At the DFT (LDA) level, substitutional Zn on the Al site (site 2 of 3) in AlGaN2 (No. 156) (Zn doping level: 8.33%) (remark: doubtful: the moment doesn't fit the electron count, so bands are partly filled on this k-mesh) shows a net spin magnetization integrated over the cell of 0.701 Bohr magnetons and a max. atomic spin moment ms of 0.195 Bohr magnetons.

At the RPBE level, MgTe3 (No. 113) shows a computed direct gap Eg,dir of 0.649 eV.

At the DFT (PBEsol) level, Mo7RuN8 (P-3m1) shows a DOS within ~0.4 eV of EF of 0.486 states/eV per atom.

At the DFT (r2SCAN) level, Al2Ga2InAsSb4 (No. 5) (remark: doubtful) shows an electron effective mass m* of 0.16 m0.

According to hybrid DFT (HSE06), neutral O at an interstitial site in GeSi11 (No. 25) (supercell of 24 atoms) has a computed maximum gap around the Fermi energy of 1.277 eV and a computed occupied-unoccupied gap of 1.277 eV.

According to DFT (PBE), substitutional Nb in W (wolfram) (No. 229) (Nb doping level: 3.12%) (remark: doubtful: the k-mesh, or the interpolation on it, may be too coarse) has a DOS within ~0.4 eV of EF of 0.455 states/eV per atom.

At the DFT (PBE) level, a (110)-oriented surface of CoFeB (No. 69) (3.6-Å-thick slab) shows a DOS within ~0.2 eV of EF of 0.774 states/eV per atom, a degree of spin polarisation around EF of -46.59 % and a max. atomic spin moment ms of 2.684 Bohr magnetons.

At the DFT (LDA) level, InGa (Pm-3m) shows a DOS within ~0.2 eV of EF of 0.403 states/eV per atom and a mean Fermi velocity ⟨vF⟩ of 14.41 10⁵ m/s.

At the optB88-vdW level, a (110)-oriented surface of rutile-type rhodium(IV) oxide (6.3-Å-thick slab) shows a DOS within ~0.2 eV of EF of 0.829 states/eV per atom.

According to DFT (PBEsol), a (11-20)-oriented surface of LuMg (No. 187) (8.2-Å-thick slab) has a mean nearest-neighbour distance of 3.217 angstrom, a separation of the film's two opposite outermost atomic planes of 6.594 angstrom and a shortest interatomic distance of 3.182 angstrom.

At the DFT (PBEsol) level, Ge3Sn2SiN8 (No. 6) shows a ΔE_mix vs. Pm Ge3Si3N8 and Pm Ge3Sn3N8 of 12.97 meV atom⁻¹.

At the r²SCAN+D3(BJ) level, MoWNb2S8 (No. 25) shows an a-axis lattice constant of 3.257 angstrom, a b of 12.18 angstrom and a c of 5.650 angstrom.

At the PBE+D3(BJ) level, N substituting for S (next to 3 Ti) in TiSnS4 (P-3m1) (under -0.8% of biaxial strain in the (0001) plane, 1 in 16) shows an a-axis lattice constant of 3.503 angstrom, a c of 11.12 angstrom, an average of the 3 shortest interatomic distances from the doping site of 1.938 angstrom and a relative change in mean atomic volume of -2.624 %.

At the DFT (PBE) level, a (11-20)-oriented surface of PdCo (No. 166) (6.7-Å-thick slab) shows a DOS within ~0.2 eV of EF of 1.365 states/eV per atom, a degree of spin polarisation around EF of -66.42 % and a max. atomic spin moment ms of 2.075 Bohr magnetons.

When undoped SiC (4H, P63mc) is measured, the band gap is 3.1 eV (298 K). According to DFT (r2SCAN), substitutional Al on the Si site (site 2 of 2) in 4H-carborundum (No. 186) (1 of 16 replaced) has a computed maximum gap around the Fermi energy of 2.400 eV and a computed occupied-unoccupied gap of 0.000 eV.

At the MS2 level, Ga3Hf5 (No. 193) (remark: doubtful: the average over energy may be far from the value at the Fermi level itself, and can even change the other way) shows a DOS within ~0.4 eV of EF of 0.708 states/eV per atom.

According to revTPSS, a neutral S vacancy (site 5 of 6) in Sn2S3Se (No. 156) (36-atom cell, μi = μi(pure element)) (remark: doubtful: it includes the strain energy of another functional's geometry) has an energy of formation of 1.29 eV.

According to DFT (PBEsol), Sn substituting for Al in Al3V3N8 (R3) (1 in 6) (remark: doubtful: the moment doesn't fit the electron count, so bands are partly filled on this k-mesh) has a net spin magnetization integrated over the cell of 0.851 Bohr magnetons and a max. atomic spin moment ms of 0.189 Bohr magnetons.

According to DFT (PBE), a neutral Al vacancy in Al2CoRh (No. 123) (supercell of 32 atoms) has an average outward breathing displacement of the defect's nearest neighbours of -0.017 angstrom and a maximum host-atom displacement of 0.074 angstrom.

According to RPBE, ZrHfSi2O8 (No. 119) has a computed maximum gap around the Fermi energy of 4.723 eV and a computed occupied-unoccupied gap of 4.723 eV.

At the DFT (LDA) level, MoW2 (No. 67) shows an enthalpy of formation of 0.00 eV atom⁻¹.

At the DFT (PBEsol) level, a (101)-oriented surface of CoTa2 (No. 140) (9.5-Å-thick slab) shows a surface energy σ of 3.09 J m⁻².

According to PBE+D3(BJ), a (101)-oriented surface of CuO (copper monoxide) (No. 131) (10.1-Å-thick slab) has a DOS within ~0.2 eV of EF of 0.601 states/eV per atom.

At the MACE-MPA-0 (machine-learned potential) level, a neutral Pt vacancy in a sheet of PtS2 (36-atom cell, Pt-rich) shows an energy of formation of 4.05 eV.

At the DFT (PBEsol) level, the (100) surface of Ti2V2CN (C2/m) (6.8 Å film) shows a surface energy σ of 2.71 J m⁻².

According to WC, a (010)-oriented surface of Ti2SiGe (No. 12) (9.1-Å-thick slab) has a computed bandgap energy of 0.00 eV.

According to GLLB-SC, the (010) surface of AlGa5P6 (Cm) (5.8 Å film) has a computed bandgap energy of 1.29 eV.

At the DFT (PBE) level, the (010) surface of Si2P2S (Cmc21) (6.3 Å film) shows a valence band maximum below the vacuum level of 4.92 eV.

At the rVV10 level, a neutral Nb-on-Mo antisite defect (site 2 of 3) in Mo3NbS8 (No. 25) (24-atom cell, μi = μi(pure element)) (remark: doubtful: it includes the strain energy of another functional's geometry) shows an energy of formation of -0.41 eV.

According to DFT (LDA), the (110) surface of BN (F-43m) (9.0 Å film) (remark: doubtful: it includes the strain energy of another functional's geometry) has a surface energy σ of 3.39 J m⁻².

According to DFT (r2SCAN), AgInTe2 (silver indium ditelluride) (No. 160) has a DOS within ~0.4 eV of EF of 0.181 states/eV per atom.

According to DFT (r2SCAN), NiPtCu6 (No. 187) has a DOS within ~0.4 eV of EF of 0.530 states/eV per atom.